formula, system, theory, remark, mean Born effective charge of Ce along a [e], mean Born effective charge of Ce along b [e], mean Born effective charge of Ce along c [e], mean Born effective charge of O along a [e], mean Born effective charge of O along b [e], mean Born effective charge of O along c [e]
perovskite cell of 8 CaTiO3 units with 1 of its titanium atoms replaced by cerium, "relaxed to zero stress, space group P1, pseudocubic lattice a ≤ b ≤ c", PBEsol on r²SCAN+rVV10 geometries, not checked against measurements, 5.78, 5.81, 5.95, -2.90, -2.88, -2.86